SnTe2 (tin ditelluride) (Fd-3m) by PET-OMat-S (machine-learned potential) -> frequency of the lowest Γ-point optical mode (negative values denote imaginary frequencies) 42.29 1/cm
Cu4NH (P-43m), (001) biaxial strain, ε = +2.4% by GGA-PBEsol -> frequency of the lowest Γ-point optical mode (negative values denote imaginary frequencies) 43.44 1/cm
KBr (potassium bromide), 2D sheet by LDA -> frequency of the lowest Γ-point optical mode (negative values denote imaginary frequencies) 31.16 1/cm
Sr2RbAsI2 (P-6m2) by PET-OMAD-S (machine-learned potential) -> frequency of the lowest Γ-point optical mode (negative values denote imaginary frequencies) 45.70 1/cm
Pt5CoAl6 (Cmmm) by PET-OMat-S (machine-learned potential) -> frequency of the lowest Γ-point optical mode (negative values denote imaginary frequencies) -40.51 1/cm
NaGaF4 (R-3m) by PET-MAD-S 1.6 (machine-learned potential) -> frequency of the lowest Γ-point optical mode (negative values denote imaginary frequencies) -110.7 1/cm
SnGe3Si (R3m) by PET-MAD-S 1.6 (machine-learned potential) -> frequency of the lowest Γ-point optical mode (negative values denote imaginary frequencies) 36.13 1/cm
MoS2 (molybdenum(IV) sulfide), 2D sheet, uniaxial strain ε_xx = +1.5%, x ∥ shortest lattice vector by GFN1-xTB (tight binding) -> frequency of the lowest Γ-point optical mode (negative values denote imaginary frequencies) 237.1 1/cm
hexagonal InGaO3 by LDA -> frequency of the lowest Γ-point optical mode (negative values denote imaginary frequencies) 84.94 1/cm, relative permittivity ε_r (electronic contribution, averaged over directions) 4.477, mean long-wavelength refractive index 2.116
V4SrCs2O12 (P4/mmm), pressure: 3 GPa by GGA-PBEsol -> frequency of the lowest Γ-point optical mode (negative values denote imaginary frequencies) -47.50 1/cm, relative permittivity ε_r (electronic contribution, averaged over directions) 3.443, mean long-wavelength refractive index 1.856, extraordinary minus ordinary refractive index -0.029
wurtzite zinc(II) sulfide by GGA-PBEsol -> frequency of the lowest Γ-point optical mode (negative values denote imaginary frequencies) 69.17 1/cm
SnSiO4 (Cmmm), -0.75% biaxial strain in the (001) plane by GGA-PBE -> frequency of the lowest Γ-point optical mode (negative values denote imaginary frequencies) 138.1 1/cm, relative permittivity ε_r (electronic contribution, averaged over directions) 4.117
Co4Fe5V (P4/mmm) by PET-OMat-S (machine-learned potential) -> frequency of the lowest Γ-point optical mode (negative values denote imaginary frequencies) 81.98 1/cm
SnSi2Ge3 (Imm2) by GGA-PBEsol -> frequency of the lowest Γ-point optical mode (negative values denote imaginary frequencies) 61.21 1/cm
anatase titanium(IV) oxide, uniaxial strain ε = -1.5% along [001] by Buckingham (force field) -> frequency of the lowest Γ-point optical mode (negative values denote imaginary frequencies) 228.4 1/cm
GeS2 (germanium disulphide) (P4_2/nmc), (001) biaxial strain, ε = -3% by PBE+D3(BJ) -> frequency of the lowest Γ-point optical mode (negative values denote imaginary frequencies) 38.90 1/cm, relative permittivity ε_r (electronic contribution, averaged over directions) 6.216, mean long-wavelength refractive index 2.493; vs measured: unstrained GeS2 (amorphous): refractive index 2.1635 (at 532 nm)